Q: What does LAK on r2SCAN geometries give for an H atom (neighbours Zn at 1.62 Å (which has 3 O), Ga at 1.70 Å (3 O); nearest O at 2.49 and 2.58 Å; H at 2.08 Å) at an O vacancy holding two H (charge 0; as two H on metals; the missing O was bonded to 2 Ga and 1 Zn; nearest metals Ga at 1.7 Å, Ga at 2.0 Å, Zn at 2.4 Å, Zn at 3.0 Å and Zn at 3.3 Å) in amorphous Ga-Zn oxide (Ga:Zn = 1:1) (remark: such values missed their lab check, which had only other elements; a learned potential made the glass)?
A: The ²H quadrupolar coupling constant (C_Q) is 0.090 MHz and the EFG asymmetry parameter η is 0.21.

Q: What does binary-encounter-Bethe (BEB) theory on G0W0 levels//ωB97X-D3(BJ) give for gaseous P(vinyl)2 (name: divinylphosphorus) (remark: not checked against measurements)?
A: The total EI cross section (8 eV) is 0.0530 Å², the total EI cross section (10 eV) is 0.371 Å², the total EI cross section (12 eV) is 1.23 Å², the total EI cross section (15 eV) is 3.07 Å², the total EI cross section (20 eV) is 6.26 Å² and the total EI cross section (30 eV) is 10.8 Å².

Q: What does r2SCAN with semicore states give for an O atom (bonded to 1 In and 2 Ga at 1.91 to 2.11 Å) in amorphous multicomponent oxide with In, Ga and Zn cations in a mole ratio of 2:3:1 (quenched, defect-free, sample ID 8) (remark: such values missed their lab check; a learned potential made the glass)?
A: The ¹⁷O C_Q is 4.89 MHz.

Task: estimate the HSE06 on r2SCAN geometries result for hexagonal wurtzite CdSe (P6₃mc) containing 4.9×10²⁰ I per cm³ on Se sites, 2.78% of them (periodic doping, neutral charge state, lattice vectors held at pristine r2SCAN+rVV10 values, SOC off) (remark: not checked against measurements).
Answer: band velocity renormalization v/v_undoped at the Fermi surface (corrected for Brillouin-zone folding) 1, Bloch spectral weight of the unfolded band at the Fermi level EF 99 %, I character of the band at the Fermi surface 1.2 % and Fermi-surface band character from the original atom on the dopant site, before substitution 1.5 %

Q: What does DFT-HSE06 give for a Ga atom occupying a Hf lattice site next to an O vacancy in ordered Hf0.5Zr0.5O2 in Pc (polar orthorhombic phase, Hf and Zr in alternate (001) planes, charge 0, spin 1/2, on the O site with 2 Hf and 1 Zr at a mean 2.11 Å, about C1 symmetry, nucleus: Ga with 5 O at 1.99 to 2.27 Å, part of the defect and with the most spin) (remark: this charge is never the stable one)?
A: The e²qQ/h for ⁶⁹Ga is 13.8 MHz, the EFG asymmetry parameter η is 0.75, the integrated spin magnetization in the atom's Voronoi volume is 0.429 electrons, the PAW-sphere s spin population of the atom is 0.168 electrons, the integrated p spin density inside the atomic PAW sphere is 0.076 electrons and the d-projected spin magnetization within the atom's PAW sphere is 0.008 electrons.

Q: What does HSE06 ΔSCF give for an Al atom (bonded to 3 N at 1.86 to 1.90 Å and 1 Se at 2.38 Å; bonded to the added Se; 1.0 Å into the Al0.25Ga0.75N from the interface at the metal face (0001) of Al0.25Ga0.75N) at an N dangling bond (backed by two Si and one Al) with Se in place of the N (charge +2; 1.4 Å into the amorphous Si3N4 from the interface at the metal face (0001) of Al0.25Ga0.75N) in a stack of Si3N4 on the polar faces of Al0.25Ga0.75N (remark: atoms' shifts narrowly missed their lab check; one small model of the interface; includes a wider rearrangement of the stack; its carriers may lie in a trap of the stack's own; a bond of the stack has broken; the frozen core made Al's shifts 12% off in test molecules)?
A: The Al 2p CLS vs. the same atom with the defect absent is 0.40 eV.

Q: What does DFT-r2SCAN give for a non-defective Al–O bond near the interface of amorphous Al2O3 on the β-Ga2O3(-201) surface (1.1 Å into the amorphous Al2O3 from interface 2, total charge 0, reaction: Al-O + H2 → Al-H + H-O) (remark: one path at one site in one model; not checked against measurements)?
A: The formation energy of the initial state from the neutral site and gas-phase H2 is 0.36 eV, the ΔETS vs. neutral site + H2(g) is 1.55 eV and the EFS relative to neutral site + H2(g) is 1.52 eV.

Task: estimate the DFT-PBEsol result for wurtzite Zn0.67Mg0.33O with scandium substituted on 12.5% of cation sites and a compensating cation-vacancy concentration of 6.25% of cation sites (zero stress, single Zn23Mg16Sc6O48 SQS, monodomain state) (remark: the same calculation in r2SCAN+rVV10 missed its lab check; uncertain, as one strain is very soft; functionals disagree widely).
Answer: piezoelectric coefficient d33 69.0 pm/V

Q: What does HSE06 ΔSCF on r2SCAN+rVV10 geometries give for a C atom (bonded to 2 H, C and S) of intact adsorbed BuSH on bare TiO2 anatase (101) surface (adsorbate coverage of 0.86 per nm²) (remark: its lab check passed, but had no case like this)?
A: The C 1s BE (vs. E_vac of the adsorbate-free surface, one-point calibration to experiment) is 290.98 eV.

Q: What does binary-encounter-Bethe (BEB) theory on G0W0 levels//ωB97X-D3(BJ) give for gaseous In(NH3) (name: ammineindium) (remark: not checked against measurements)?
A: The Maxwellian electron-impact ionization rate coefficient at Te = 2 eV is 4.9e-15 m³/s, the Maxwellian electron-impact ionization rate coefficient at Te = 3 eV is 1.5e-14 m³/s, the Maxwellian electron-impact ionization rate coefficient at Te = 5 eV is 4.1e-14 m³/s and the Maxwellian electron-impact ionization rate coefficient at Te = 10 eV is 1.1e-13 m³/s.

Task: estimate the LAK on r2SCAN geometries result for an In atom (neighbours O at 2.02, 2.10, 2.10 and 2.55 Å; H at 1.84 Å; nearest metal Ga at 2.99 Å; 1.84 Å from the defect) at an O vacancy holding one H (charge 0; as H on metal; the missing O was bonded to 2 In and 2 Ga; nearest metals Ga at 1.8 Å, In at 2.0 Å, In at 2.3 Å, Ga at 2.5 Å and Ga at 3.7 Å) in a-InGaO (In:Ga = 1:2) (remark: a learned potential made the glass; it may ionize in a larger cell; this form is never the stable one in HSE06).
Answer: integrated s spin density within the atom's PAW sphere 0.007 electrons, p component of the local spin magnetization in the PAW sphere 0.016 electrons and d spin density integrated over the atom's PAW sphere 0.004 electrons

Q: What does ωB97M-V//ωB97X-D3(BJ) give for the gas-phase insertion pathway from BBr3 + SiF2 to BBr2SiBrF2 (remark: this method missed its lab check on activation energies)?
A: The 298 K activation enthalpy for the singlet channel measured from the separated-reactant asymptote is 10.3 kJ/mol.

Q: What does BEEF-vdW on rescaled rev-vdW-DF2 geometries give for F at a subsurface interstitial site of the Co/Si-terminated CoSi2(110) surface (least tightly bound of 8 adsorbed F per cell (9.9 per nm²), incorporated at its most favorable site up to 2.15 Å into the slab, with the others kept on the surface) (remark: the same calculation in rev-vdW-DF2 missed its lab check on pure metals; the layer reconstructs the surface, and other reconstructions may be lower; reference state: metastable, as a structure with a displaced host atom lies lower)?
A: The energy relative to the F adatom is 3.22 eV.

Q: What does HSE06 on r2SCAN geometries give for a Ga atom (neighbours O at 1.95, 1.96, 1.99 and 2.02 Å; nearest metal Ga at 2.99 Å; 1.83 Å from the defect) with the most spin in its sphere at an O vacancy holding one H (charge 0; as H on metal; the missing O was bonded to 3 Ga; nearest metals Ga at 1.8 Å, Ga at 2.1 Å, Ga at 2.1 Å, In at 3.2 Å and Ga at 3.4 Å) in amorphous In-Ga oxide (In:Ga = 1:5) (remark: not checked against measurements; a learned potential made the glass; it may ionize in a larger cell; this method's Ga and In couplings were 30 to 70% too small in two measured radicals; the isotropic part lacks core polarization; this form is never the stable one in HSE06)?
A: The isotropic hyperfine parameter for ⁶⁹Ga is 1970 MHz, the principal value of A(⁶⁹Ga) with the smallest magnitude is 1920 MHz, the intermediate-magnitude principal component of the gallium-69 hyperfine interaction is 1921 MHz and the ⁶⁹Ga hyperfine coupling Azz (largest-magnitude principal value) is 2068 MHz.

Task: estimate the DFT-r2SCAN result for substitutional B on a Si site at the C54 TiSi2(001)/N-terminated TiN(111) coincidence interface (1 solute atom/1.38 nm², supercell matching 7:19 surface cells, rotation θ = 4.2°, ε(TiN) = -3.1%, -3.6%, with a < b < c) (remark: not checked against measurements; an idealized interface, with no sites tried inside the TiN; the solute relaxes over 1 Å off that site).
Answer: energy of the solute at its most stable segregation site minus that on a substitutional site in bulk TiSi2 -1.81 eV

Q: What does RPBE on r2SCAN geometries give for La on Si's site in Ni2Si in Pnma (rich limits set by the pure elements or spontaneous vacancies, ignoring other compounds) (remark: not checked against measurements)?
A: The defect formation energy of dissolved La, Ni-rich chemical potentials, bulk La reference is 1.63 eV and the defect formation energy of dissolved La, Si-rich chemical potentials, bulk La reference is 3.17 eV.